We ran harmonic transition-state theory on rev-vdW-DF2 on the dissociation of Al(N(CH3)2)2F* into Al(N(CH3)2)2* and F* on Al-terminated γ-TiAl(110) (remark: this method missed its lab check on barriers) and found that its log10 of the forward rate constant in s⁻¹ (200 °C) is 6.6, its log10 of the forward rate constant in s⁻¹ (300 °C) is 7.8, its log10 of the forward rate constant in s⁻¹ (400 °C) is 8.6, its log10 of the backward rate constant in s⁻¹ (300 °C, per site at unit coverages) is 11.1 and its log10 of the reaction probability per collision from the gas (300 °C) is 0.0.

We ran harmonic transition-state theory on rev-vdW-DF2 on SiHCH2CHCH2* dissociation into CH2CHCH2* and SiH* on the Ni/Si-terminated NiSi(111) surface (remark: this method missed its lab check on barriers; the surface itself rearranges) and found that its log10 of the forward rate constant in s⁻¹ (200 °C) is 4.5, its log10 of the forward rate constant in s⁻¹ (300 °C) is 6.2 and its log10 of the forward rate constant in s⁻¹ (400 °C) is 7.4.